Simulation summary

gas-phase dissociative electron attachment e⁻ + YH(vinyl)2 → YH(vinyl) + C2H3⁻ / B2GP-PLYP-D3(BJ)//ωB97X-D3(BJ) (remark: not checked against measurements) / thermodynamic threshold energy at 0 K 2.96 eV
AlMe2(OiPr) adsorbed on bare α-Al2O3(0001), undissociated, 0.73 molecules/nm² / r²SCAN+rVV10 (remark: at best metastable, as a reacted form is lower in r2SCAN+rVV10) / net charge of the adsorbed species by Bader partitioning 0.07 e / E_vac(after adsorption) − E_vac(before adsorption) -0.59 eV
EtOH adsorbed on bare monoclinic HfO2(-111), undissociated, 0.76 molecules/nm² / r²SCAN+rVV10 / adsorption energy (negative if bound) -1.62 eV
amorphous In-Ga-Zn-O (In:Ga:Zn = 3:1:1), Ga atom (bonded to 4 O; 3.41 Å from the defect) at an O vacancy holding two H (charge +2; as one H on metal and a hydroxyl; the missing O was bonded to 1 In and 3 Zn; nearest metals In at 2.0 Å, Zn at 2.1 Å, Zn at 2.3 Å, Zn at 2.8 Å and Zn at 3.1 Å) / HSE06 on r²SCAN geometries (remark: such values missed their lab check; a learned potential made the glass) / ⁷¹Ga quadrupolar coupling constant C_Q -22.2 MHz